DFT results

We ran r2SCAN on ZnY₇ in No. 123 and found that its largest spin moment within a sphere is 0.29 μB. We ran r²SCAN+U on CuMnVO4 in Cmcm and found that its largest spin moment within a sphere is 4.21 μB and its best other order less best altermagnet is -2.4 meV per magnetic atom. We ran r2SCAN on Pt₁₄VMg in No. 123 and found that its largest spin moment within a sphere is 1.10 μB. When CrScLa₂S₆ in No. 14 is calculated with r2SCAN, the largest spin moment within a sphere is 2.70 μB, the mean spin splitting in the top 1 eV of filled states is 0.030 eV, the mean spin splitting in the bottom 1 eV of empty states is 0.063 eV and the best other order less best altermagnet is 0.2 meV per magnetic atom. We ran r2SCAN on Na2GdIO6 in P21/c and found that its largest spin moment within a sphere is 6.84 μB, its mean spin splitting in the top 1 eV of filled states is 0.015 eV, its mean spin splitting in the bottom 1 eV of empty states is 0.008 eV and its best other order less best altermagnet is 0.0 meV per magnetic atom. We ran r²SCAN+rVV10 on MnBaSiSe₄ in No. 11 and found that its largest spin moment within a sphere is 4.32 μB. We ran r²SCAN+rVV10 on Rb6TcP4 in P63mc and found that its largest spin moment within a sphere is 0.25 μB, its mean spin splitting in the top 1 eV of filled states is 0.001 eV, its mean spin splitting in the bottom 1 eV of empty states is 0.006 eV and its largest spin polarisation of a current is 0.0 %. We ran r2SCAN on OsGdRa₂O₆ in No. 225 and found that its largest spin moment within a sphere is 6.83 μB. When guyanaite (CrO₂H) in No. 31 is calculated with r²SCAN+U, the largest spin moment within a sphere is 2.41 μB and the best other order less best altermagnet is -19 meV per magnetic atom. When Fe₁₂Y₂P₇ in No. 174 is calculated with r2SCAN, the largest spin moment within a sphere is 2.81 μB. We ran r2SCAN on GaNiFeNb in No. 119 and found that its largest spin moment within a sphere is 2.02 μB. We ran r2SCAN on CrPd7Cu4 in C2/m and found that its largest spin moment within a sphere is 3.12 μB. We ran r2SCAN on SrFeGe3 in I4mm and found that its largest spin moment within a sphere is 2.21 μB. We ran r2SCAN on CuInO₅P in No. 62 and found that its largest spin moment within a sphere is 0.67 μB and its best other order less best altermagnet is -0.4 meV per magnetic atom. When RuNiBi₂O₈ in No. 65 is calculated with r²SCAN+U, the largest spin moment within a sphere is 1.65 μB. When YMn2Si2 (I4/mmm) is measured, the ordered moment is 2.4 μB (for Mn). We ran r2SCAN on YMn2Si2 in I4/mmm and found that its largest spin moment within a sphere is 2.37 μB.